Compound; System; Method; Remark; Reverse barrier referenced to the products adsorbed separately [eV]
Mo3Si(110) surface reaction SiBr4* → SiBr3* + Br* (Si-terminated slab, 11.8 at./nm² of preadsorbed Si); supercell area of 1.35 nm²; r2SCAN+rVV10//rev-vdW-DF2; "the same calculation in rev-vdW-DF2 missed its lab check on clean surfaces' barriers; the surface itself rearranges; the saddle is mainly another motion than the bond's breaking"; 1.77
the reaction SiH3Cl* → SiH2Cl* + H* on Si-terminated PtSi(011) (axes b < a < c) precovered with 6.3 Cl per nm²; 1.58 nm² cell; rev-vdW-DF2; "this method missed its lab check on clean surfaces' barriers; the surface itself rearranges"; 0.73